Task: estimate the scalar-relativistic ωB97M-V result for the isolated neutral F–Ti diatomic system (head-on impact, CM-frame energies, lowest electronic state obtained) (remark: not checked against measurements).
Answer: minimum approach distance at an energy of 1000 eV 0.3799 Å and minimum approach distance at an energy of 3000 eV 0.2338 Å

Q: What does scalar-relativistic ωB97M-V give for the isolated neutral B–Xe diatomic system (head-on impact, CM-frame energies, lowest electronic state obtained) (remark: not checked against measurements)?
A: The minimum approach distance at an energy of 1000 eV is 0.4142 Å and the minimum approach distance at an energy of 3000 eV is 0.2592 Å.

Task: estimate the scalar-relativistic LDA result for the isolated neutral Ru–Ir diatomic system (head-on impact, CM-frame energies, lowest electronic state obtained) (remark: not checked against measurements; lacks spin-orbit coupling, which matters here).
Answer: minimum approach distance at an energy of 1 eV 1.648 Å, minimum approach distance at an energy of 3 eV 1.608 Å, minimum approach distance at an energy of 10 eV 1.513 Å, minimum approach distance at an energy of 30 eV 1.369 Å and minimum approach distance at an energy of 100 eV 1.163 Å

Q: What does scalar-relativistic ωB97M-V give for the isolated neutral Ge–Ta diatomic system (head-on impact, CM-frame energies, lowest electronic state obtained) (remark: not checked against measurements)?
A: The minimum approach distance at an energy of 300 eV is 0.888 Å, the minimum approach distance at an energy of 1000 eV is 0.663 Å and the minimum approach distance at an energy of 3000 eV is 0.4875 Å.

Q: What does scalar-relativistic r2SCAN give for the isolated neutral Mo–Tc diatomic system (head-on impact, CM-frame energies, lowest electronic state obtained) (remark: not checked against measurements)?
A: The minimum approach distance at an energy of 1000 eV is 0.675 Å and the minimum approach distance at an energy of 3000 eV is 0.4783 Å.

Q: What does scalar-relativistic Hartree-Fock give for the isolated neutral Ge–Rb diatomic system (head-on impact, CM-frame energies, lowest electronic state obtained) (remark: not checked against measurements)?
A: The minimum approach distance at an energy of 1 eV is 2.408 Å, the minimum approach distance at an energy of 3 eV is 2.188 Å, the minimum approach distance at an energy of 10 eV is 1.773 Å, the minimum approach distance at an energy of 30 eV is 1.435 Å, the minimum approach distance at an energy of 100 eV is 1.103 Å and the minimum approach distance at an energy of 300 eV is 0.836 Å.

Q: What does scalar-relativistic ωB97M-V give for the isolated neutral Kr–Pd diatomic system (head-on impact, CM-frame energies, lowest electronic state obtained) (remark: not checked against measurements)?
A: The minimum approach distance at an energy of 1 eV is 2.080 Å, the minimum approach distance at an energy of 3 eV is 1.895 Å, the minimum approach distance at an energy of 10 eV is 1.653 Å, the minimum approach distance at an energy of 30 eV is 1.409 Å, the minimum approach distance at an energy of 100 eV is 1.136 Å and the minimum approach distance at an energy of 300 eV is 0.905 Å.

Task: estimate the scalar-relativistic PBE0 result for the isolated neutral O–Re diatomic system (head-on impact, CM-frame energies, lowest electronic state obtained) (remark: not checked against measurements; lacks spin-orbit coupling, which matters here).
Answer: minimum approach distance at an energy of 1 eV 1.315 Å, minimum approach distance at an energy of 3 eV 1.279 Å, minimum approach distance at an energy of 10 eV 1.194 Å, minimum approach distance at an energy of 30 eV 1.059 Å and minimum approach distance at an energy of 100 eV 0.864 Å

Q: What does scalar-relativistic MP2 give for the isolated neutral K–Rb diatomic system (head-on impact, CM-frame energies, lowest electronic state obtained) (remark: not checked against measurements)?
A: The minimum approach distance at an energy of 1000 eV is 0.546 Å.

Task: estimate the scalar-relativistic ωB97M-V result for the isolated neutral He–Rh diatomic system (head-on impact, CM-frame energies, lowest electronic state obtained) (remark: not checked against measurements).
Answer: minimum approach distance at an energy of 1000 eV 0.270 Å and minimum approach distance at an energy of 3000 eV 0.1519 Å

Task: estimate the scalar-relativistic r2SCAN result for the isolated neutral I–Au diatomic system (head-on impact, CM-frame energies, lowest electronic state obtained) (remark: not checked against measurements).
Answer: minimum approach distance at an energy of 1 eV 1.977 Å, minimum approach distance at an energy of 3 eV 1.900 Å, minimum approach distance at an energy of 10 eV 1.742 Å, minimum approach distance at an energy of 30 eV 1.536 Å, minimum approach distance at an energy of 100 eV 1.275 Å and minimum approach distance at an energy of 300 eV 1.032 Å

Task: estimate the scalar-relativistic PBE0 result for an isolated pair of neutral Ca and Cd atoms (lowest electronic state found, head-on collision, by centre-of-mass energy) (remark: not checked against measurements).
Answer: minimum approach distance at an energy of 1000 eV 0.596 Å and minimum approach distance at an energy of 3000 eV 0.4057 Å

Q: What does scalar-relativistic CCSD(T) give for an isolated pair of neutral C and Hg atoms (lowest electronic state found, head-on collision, by centre-of-mass energy) (remark: not checked against measurements)?
A: The minimum approach distance at an energy of 1000 eV is 0.4574 Å and the minimum approach distance at an energy of 3000 eV is 0.3031 Å.

Q: What does scalar-relativistic MP2 give for the isolated neutral B–Ne diatomic system (head-on impact, CM-frame energies, lowest electronic state obtained) (remark: not checked against measurements)?
A: The minimum approach distance at an energy of 1 eV is 1.777 Å, the minimum approach distance at an energy of 3 eV is 1.358 Å, the minimum approach distance at an energy of 10 eV is 1.009 Å, the minimum approach distance at an energy of 30 eV is 0.788 Å, the minimum approach distance at an energy of 100 eV is 0.578 Å and the minimum approach distance at an energy of 300 eV is 0.401 Å.

Q: What does scalar-relativistic Hartree-Fock give for the isolated neutral As–Pt diatomic system (head-on impact, CM-frame energies, lowest electronic state obtained) (remark: not checked against measurements)?
A: The minimum approach distance at an energy of 300 eV is 0.921 Å, the minimum approach distance at an energy of 1000 eV is 0.680 Å and the minimum approach distance at an energy of 3000 eV is 0.503 Å.

Q: What does scalar-relativistic PBE0 give for the isolated neutral Te–Cs diatomic system (head-on impact, CM-frame energies, lowest electronic state obtained) (remark: not checked against measurements)?
A: The minimum approach distance at an energy of 1 eV is 2.357 Å, the minimum approach distance at an energy of 3 eV is 2.224 Å, the minimum approach distance at an energy of 10 eV is 1.974 Å, the minimum approach distance at an energy of 30 eV is 1.676 Å, the minimum approach distance at an energy of 100 eV is 1.329 Å and the minimum approach distance at an energy of 300 eV is 1.030 Å.

Task: estimate the scalar-relativistic ωB97M-V result for the isolated neutral Cl–Ge diatomic system (head-on impact, CM-frame energies, lowest electronic state obtained) (remark: not checked against measurements).
Answer: minimum approach distance at an energy of 1 eV 1.633 Å, minimum approach distance at an energy of 3 eV 1.571 Å, minimum approach distance at an energy of 10 eV 1.435 Å, minimum approach distance at an energy of 30 eV 1.240 Å, minimum approach distance at an energy of 100 eV 0.968 Å and minimum approach distance at an energy of 300 eV 0.722 Å

Task: estimate the scalar-relativistic PBE0 result for an isolated pair of neutral Ga and Se atoms (lowest electronic state found, head-on collision, by centre-of-mass energy) (remark: not checked against measurements).
Answer: minimum approach distance at an energy of 1000 eV 0.588 Å and minimum approach distance at an energy of 3000 eV 0.4092 Å

Task: estimate the scalar-relativistic CCSD(T) result for the isolated neutral Sr–Ag diatomic system (head-on impact, CM-frame energies, lowest electronic state obtained) (remark: not checked against measurements).
Answer: minimum approach distance at an energy of 1 eV 2.174 Å, minimum approach distance at an energy of 3 eV 1.995 Å, minimum approach distance at an energy of 10 eV 1.719 Å, minimum approach distance at an energy of 30 eV 1.448 Å, minimum approach distance at an energy of 100 eV 1.157 Å and minimum approach distance at an energy of 300 eV 0.918 Å

Q: What does scalar-relativistic r2SCAN give for the isolated neutral Ne–Ba diatomic system (head-on impact, CM-frame energies, lowest electronic state obtained) (remark: not checked against measurements; the basis may hold a barely bound electron too tightly)?
A: The minimum approach distance at an energy of 3000 eV is 0.3398 Å.

Q: What does scalar-relativistic r2SCAN give for the isolated neutral Be–P diatomic system (head-on impact, CM-frame energies, lowest electronic state obtained) (remark: not checked against measurements)?
A: The minimum approach distance at an energy of 1000 eV is 0.2496 Å and the minimum approach distance at an energy of 3000 eV is 0.1324 Å.

Q: What does scalar-relativistic LDA give for an isolated pair of neutral F and Hg atoms (lowest electronic state found, head-on collision, by centre-of-mass energy) (remark: not checked against measurements)?
A: The minimum approach distance at an energy of 1 eV is 1.578 Å, the minimum approach distance at an energy of 3 eV is 1.509 Å, the minimum approach distance at an energy of 10 eV is 1.369 Å, the minimum approach distance at an energy of 30 eV is 1.188 Å, the minimum approach distance at an energy of 100 eV is 0.951 Å and the minimum approach distance at an energy of 300 eV is 0.729 Å.

Q: What does scalar-relativistic LDA give for the isolated neutral Fe–Tc diatomic system (head-on impact, CM-frame energies, lowest electronic state obtained) (remark: not checked against measurements)?
A: The minimum approach distance at an energy of 1000 eV is 0.597 Å and the minimum approach distance at an energy of 3000 eV is 0.418 Å.

Task: estimate the scalar-relativistic r2SCAN result for the isolated neutral Li–C diatomic system (head-on impact, CM-frame energies, lowest electronic state obtained) (remark: not checked against measurements).
Answer: minimum approach distance at an energy of 1 eV 1.265 Å, minimum approach distance at an energy of 3 eV 1.172 Å, minimum approach distance at an energy of 10 eV 0.920 Å, minimum approach distance at an energy of 30 eV 0.640 Å, minimum approach distance at an energy of 100 eV 0.4189 Å and minimum approach distance at an energy of 300 eV 0.2661 Å